DFT results

compound & symmetry & case & functional & remark & result \\
\hline
InGaZnO4 & P2/m & Al on Ga's site next to interstitial O, Ga and Zn ordered in rows, charge +2 & r²SCAN & - & Bader charge of O (one atom 3.5 Å from the defect's centre) -1.27 e; Bader charge of O (one atom 3.7 Å from the defect's centre) -1.26 e; Bader charge of Zn (one atom 3.8 Å from the defect's centre) 1.33 e; Bader charge of O (one atom 3.9 Å from the defect's centre) -1.29 e; Bader charge of O (one atom 4.0 Å from the defect's centre) -1.29 e; Bader charge of Zn (one atom 4.0 Å from the defect's centre) 1.33 e \\
bare (001) surface of C54-TiSi2 & - & O atom (bonded to C; O-C 1.14 Å) of intact adsorbed W(CO)6, adsorbed at a surface density of 0.64 × 10¹⁴ per cm² & r2SCAN on r2SCAN+rVV10 geometries & the thin slab distorts; the surface is metastable, as it has a lower form; at best metastable, as a reacted form is lower; a charge-transfer final state, so the main line may lie higher & Bader charge of O (with the core hole, counting its charge) -0.72 e; adsorbate's gain of Bader electrons with the core hole (which overstates the charge transfer) 0.80 \\
α-Al2O3 & R-3c & ruthenium at an interstitial site, net charge +2 e & r²SCAN & - & Bader charge of O (mean over 6 atoms 2.0 Å from the defect's centre) -1.54 e; Bader charge of Al (mean over 2 atoms 2.3 Å from the defect's centre) 2.48 e; Bader charge of Al (mean over 6 atoms 2.9 Å from the defect's centre) 2.51 e; Bader charge of O (one atom 3.3 Å from the defect's centre) -1.67 e \\
dried non-crystalline SiO2 with strained, surface-exposed Si and free OH at an areal density of 1.4 nm⁻² & - & surface O atom (bonded to Si, and to Zr of the adsorbate; 0.8 Å below the adsorbate-free surface's top heavy atom) beside reacted ZrCl4 (split into Cl3Zr (on O) and Cl (on Si)), adsorbed at a surface density of 0.69 × 10¹⁴ per cm² & r2SCAN on r2SCAN+rVV10 geometries & one small patch, and a learned potential made the glass; the surface is metastable, as it has a lower form; other products may be lower & Bader charge of O (ground state) -1.40 e; Bader charge of O (with the core hole, counting its charge) -0.82 e \\
Ru(0001)-(2×2) with 0.25 ML of O in hcp sites & - & surface O atom (bonded to Ru, and to W of the adsorbate; 0.8 Å above the adsorbate-free surface's top heavy atom) beside intact adsorbed WF6, adsorbed at a surface density of 0.99 × 10¹⁴ per cm² & r2SCAN on r2SCAN+rVV10 geometries & partly dissociated, with a bond stretched by over 18%; a bond of the surface opens & Bader charge of O (ground state) -0.96 e; Bader charge of O (with the core hole, counting its charge) -0.64 e \\
hydroxylated monoclinic HfO2(-111), with 2.3 terminal OH and 2.3 bridging OH per nm² & - & surface O atom (bonded to H and 3 Hf; donating an H bond to Cl; 1.1 Å below the adsorbate-free surface's top heavy atom) beside reacted Si(nPr)Cl3 (split into C3H7Cl2Si (on Hf and O) and Cl (on Hf)), coverage 0.76 per nm² & r2SCAN on r2SCAN+rVV10 geometries & other products may be lower & Bader charge of O (ground state) -1.38 e; Bader charge of O (with the core hole, counting its charge) -0.93 e \\
cubic AuAl2 & Fm-3m & oxygen at an interstitial site, ground-state configuration, O adjacent to 2 Al & r²SCAN & - & Bader charge of O -1.54 e; Bader volume of O 13.6 Å³ \\
p(2×1)-O/Mo(110) (0.5 ML, threefold hollow) & - & O atom (in CH3O3S; bonded to S, and to Mo of the surface) of reacted MeSO3H (split into CH3O3S (on Mo) and H (on O)), adsorbed at a surface density of 0.89 × 10¹⁴ per cm² & r2SCAN on r2SCAN+rVV10 geometries & other products may be lower & Bader charge of O (ground state) -1.34 e; Bader charge of O (with the core hole, counting its charge) -0.80 e; adsorbate's gain of Bader electrons with the core hole (which overstates the charge transfer) 0.33 \\
monoclinic ZrO2 & P21/c & tungsten atom occupying a zirconium lattice site, charge +2, atom: O with 1 W at 1.87 Å and 2 Zr at 2.23 to 2.29 Å, 1.9 Å from the defect & r²SCAN & - & Bader charge of O (ground state) -1.15 e; change in the Bader charge of O (from the perfect crystal) 0.15 e \\
bare bixbyite In2O3(111) & - & surface O atom (bonded to H and 3 In; 0.1 Å above the adsorbate-free surface's top heavy atom) beside reacted acetylacetone (enol) (split into C5H7O2 (on In) and H (on O)), coverage 0.56 per nm² & r2SCAN on r2SCAN+rVV10 geometries & other products may be lower & Bader charge of O (ground state) -1.31 e; Bader charge of O (with the core hole, counting its charge) -0.84 e \\
monoclinic HfZrO4 & Pc & zirconium vacancy, polar orthorhombic, layer-by-layer Hf/Zr ordering on (001), defect charge -2 & r²SCAN & - & Bader charge of O (one atom 1.7 Å from the defect's centre) -0.63 e; Bader charge of O (one atom 2.1 Å from the defect's centre) -0.77 e; Bader charge of O (one atom 2.3 Å from the defect's centre) -1.25 e; Bader charge of O (mean over 2 atoms 2.4 Å from the defect's centre) -1.27 e; Bader charge of O (mean over 2 atoms 2.5 Å from the defect's centre) -1.24 e; Bader charge of O (one atom 3.2 Å from the defect's centre) -1.32 e \\
hydroxylated (0001) surface of wurtzite ZnO with 5.6 bridging OH groups per nm² & - & surface O atom (bonded to 3 Zn, and to Zn of the adsorbate; level with the adsorbate-free surface's top heavy atom) beside the adsorbed product of the step O-ZnEt* + O3 → O-Zn(CH2CH2-OOOH)* (earlier: ZnEt2 binds at O-H and loses Et as C2H6), adsorbed at a surface density of 0.92 × 10¹⁴ per cm² & r2SCAN on r2SCAN+rVV10 geometries & the slab has an unscreened polarization field; the product may have lower forms & Bader charge of O (ground state) -1.25 e; Bader charge of O (with the core hole, counting its charge) -0.80 e \\
bare NiAl(110) & - & O atom (bonded to C, and to Al of the surface; accepting an H bond from O) of intact adsorbed hexafluoroacetylacetone (enol), coverage 1.08 per nm² & r2SCAN on r2SCAN+rVV10 geometries & - & Bader charge of O (ground state) -1.33 e; Bader charge of O (with the core hole, counting its charge) -0.81 e; adsorbate's gain of Bader electrons with the core hole (which overstates the charge transfer) 0.59 \\
β-Si3N4(0001) with 6.0 NH2 and 6.0 NH per nm² & - & O atom (bonded to C and Al; accepting 2 H bonds from N) of intact adsorbed AlMe2(OiPr), coverage 0.67 per nm² & r2SCAN on r2SCAN+rVV10 geometries & - & Bader charge of O (ground state) -1.38 e; Bader charge of O (with the core hole, counting its charge) -0.79 e; adsorbate's gain of Bader electrons with the core hole (which overstates the charge transfer) 0.10 \\
bare NiSi(010), in the setting Pnma, whose b is the shortest axis & - & O atom (bonded to C and Si, and to Si of the surface) of intact adsorbed SiMe3(OMe), coverage 0.89 per nm² & r2SCAN on r2SCAN+rVV10 geometries & the thin slab distorts; the surface is metastable, as it has a lower form & Bader charge of O (ground state) -1.46 e; Bader charge of O (with the core hole, counting its charge) -0.89 e; adsorbate's gain of Bader electrons with the core hole (which overstates the charge transfer) 0.34 \\
sinoite (Si2N2O) & - & oxygen-boron pair (O_N–B_Si), net charge 0 e & r²SCAN & - & Bader charge of O (one atom 3.6 Å from the defect's centre) -1.64 e \\